Computed values

According to DFT (PBEsol), Ca2NbN3 [C2/c] has a transverse speed of sound in a polycrystal of 3.631 km/s and an elastic Debye temperature of 490.0 K.
According to HSE06 hybrid DFT, VWRhAg [Pmmm] has a transverse speed of sound in a polycrystal of 2.855 km/s and an elastic Debye temperature of 389.5 K.
At the PET-OMat-S (machine-learned potential) level, GaInSTe2 [Cc] shows a transverse speed of sound in a polycrystal of 1.620 km/s and an elastic Debye temperature of 166.1 K.
At the rev-vdW-DF2 level, Pt2RhZn [Cmmm] shows a transverse speed of sound in a polycrystal of 2.478 km/s and an elastic Debye temperature of 337.5 K.
At the DFT (PBEsol) level, Be3Mg2S4Se [Imm2] shows a transverse speed of sound in a polycrystal of 3.525 km/s and an elastic Debye temperature of 449.8 K.
At the DFT (PBEsol) level, Cs3Au2Br [Immm] shows a transverse speed of sound in a polycrystal of 0.960 km/s and an elastic Debye temperature of 89.31 K.
According to SevenNet-0 (machine-learned potential), Co2NiRu5 [I4/mmm] has a transverse speed of sound in a polycrystal of 1.636 km/s and an elastic Debye temperature of 237.8 K.
According to PET-OMAD-S (machine-learned potential), InLuScZn [I4/mmm] has a transverse speed of sound in a polycrystal of 1.921 km/s and an elastic Debye temperature of 232.1 K.
According to DFT (PBEsol), Cd5S2Se2Te2Zn [Cm] has a transverse speed of sound in a polycrystal of 1.715 km/s and an elastic Debye temperature of 189.9 K.
According to DFT (PBEsol), WRuNi2 [P4/mmm] has a transverse speed of sound in a polycrystal of 3.200 km/s and an elastic Debye temperature of 460.0 K.
According to SevenNet-l3i5 (machine-learned potential), Na2LiN9 [C2/m] has a transverse speed of sound in a polycrystal of 2.115 km/s and an elastic Debye temperature of 296.0 K.
According to DFT (PBEsol), NiVF6 [R-3] (remark: not the ground state) has a transverse speed of sound in a polycrystal of 2.938 km/s and an elastic Debye temperature of 416.0 K.
According to DFT (PBEsol), InNi5 [P-62m] has a transverse speed of sound in a polycrystal of 2.592 km/s and an elastic Debye temperature of 380.6 K.
At the PET-OMat-S+D3(BJ) (machine-learned potential) level, Al3As2N [Cmc21] shows a transverse speed of sound in a polycrystal of 3.604 km/s and an elastic Debye temperature of 461.1 K.
According to DFT (PBEsol), Hg3S3SeTe2Zn3 [Cm] has a transverse speed of sound in a polycrystal of 1.716 km/s and an elastic Debye temperature of 194.8 K.
At the PET-MAD-S 1.6 (machine-learned potential) level, TaNb2Mo2Rh [I4mm] shows a transverse speed of sound in a polycrystal of 2.663 km/s and an elastic Debye temperature of 348.5 K.